Computed values

r2SCAN with HSE06 band edges predicts that substitutional Ag on the Zn site (Ag_Zn) in ZnInGaO4 [R3m, rhombohedral] has a (0/−1) CTL above the VBM of 2.38 eV and a (0/−1) CTL below the CBM of 0.63 eV.
r2SCAN with HSE06 band edges gives a vacancy on the O sublattice (V_O) in Li3Zn2SbO6 [C2/m, monoclinic] (crystallographic site 4i, (x, y, z) = (0.26, 0, 0.73)) (remark: further charges may be stable) a (+2/+1) CTL above the VBM of 2.25 eV, a (+2/+1) CTL below the CBM of 2.29 eV, a (+1/0) CTL above the VBM of 2.32 eV and a (+1/0) CTL below the CBM of 2.23 eV.
HSE06 hybrid DFT gives Al on Sn's site in Ca2TiSnSi2O10 [P-1] a (+1/0) CTL above the VBM of 1.15 eV, a (+1/0) CTL below the CBM of 3.89 eV, a (0/−1) CTL above the VBM of 1.36 eV and a (0/−1) CTL below the CBM of 3.69 eV.
HSE06 hybrid DFT predicts that Bi vacancy in Bi2CuSbO6 [P21/c] has a (−2/−3) CTL above the VBM of 1.92 eV and a (−2/−3) CTL below the CBM of 0.96 eV.
HSE06 hybrid DFT predicts that substitutional Sb on the Ge site (Sb_Ge) in Ag2BeGeS4 [I-4, tetragonal] has a (+1/0) CTL above the VBM of 1.53 eV, a (+1/0) CTL below the CBM of 1.13 eV, a (0/−1) CTL above the VBM of 1.73 eV and a (0/−1) CTL below the CBM of 0.93 eV.
r2SCAN with HSE06 band edges gives a vacancy on the O sublattice (V_O) in BiCuW2O8 [P-1, triclinic] (crystallographic site 2i, (x, y, z) = (0.5, 0.73, 0.92)) a (−1/−2) CTL above the VBM of 1.75 eV and a (−1/−2) CTL below the CBM of 0.60 eV.
HSE06 hybrid DFT gives substitutional Ce on the Ho site (Ce_Ho) in xenotime-type HoAsO4 (remark: 4f levels left out) a (+1/0) CTL above the VBM of 2.69 eV, a (+1/0) CTL below the CBM of 3.38 eV, a (0/−2) CTL above the VBM of 5.54 eV and a (0/−2) CTL below the CBM of 0.54 eV.
PBE0 gives the O-O pair (O_i–O_i) in α-quartz SiO2 [P3221, trigonal] a (+1/0) CTL above the VBM of 1.19 eV, a (0/−1) CTL above the VBM of 4.64 eV and a (−1/−2) CTL above the VBM of 5.63 eV.